DFT results

HSE06 run on Zn2SiO4 (No. 122), at 9 GPa finished: theoretical band gap = 5.04 eV [lab value: Zn2SiO4 (willemite, R-3) at ambient pressure: band gap 5.4 eV]
LDA run on ordered Sn0.2Ge0.1Si0.7 (No. 160) finished: theoretical band gap = 0.00 eV